At the PBEsol level, PbMgS2 [P3m1] (at 2 GPa) shows a volume per atom of 26.5 Å³/atom.
At the HSE06 level, Ba₆Bi₃S₂ [I4/mmm, no. 139] shows a volume per atom of 44.3 Å³/atom.
At the rev-vdW-DF2 level, GaAlAsBi [Pmn21] shows a volume per atom of 27.7 Å³/atom.
At the r2SCAN level, TiCr₅Ga₂ [P-4m2, no. 115] shows a volume per atom of 12.4 Å³/atom.
At the HSE06+D3(BJ) level, TiZr₃S₄Se₄ [P3m1, no. 156] shows a volume per atom of 21.9 Å³/atom.
At the PBEsol level, Pd₉CuSn₂ [P4/mmm, no. 123] (uniaxially strained by -1% along [110]) shows a volume per atom of 15.1 Å³/atom.
According to LDA, Mg2Ge [Pnma] has a volume per atom of 19.4 Å³/atom.
According to PBEsol, Hf₂MoMn₃ [R-3m, no. 166] has a volume per atom of 14.7 Å³/atom.
At the PBEsol level, VMn₂Ge [P4/mmm, no. 123] (-2.4% isotropic strain within the (100) plane) shows a volume per atom of 11.3 Å³/atom.
According to PBEsol, HfZrTi₂O₈ [Pm, no. 6] has a volume per atom of 11.3 Å³/atom.
According to PET-OMat-S (machine-learned potential), InGaAl₃Sb₅ [R3m, no. 160] (-1.5% isotropic strain within the (0001) plane) has a volume per atom of 30.7 Å³/atom.
At the r²SCAN+D3(BJ) level, Cu2Bi2O2SSe [P4mm] shows a volume per atom of 16.4 Å³/atom.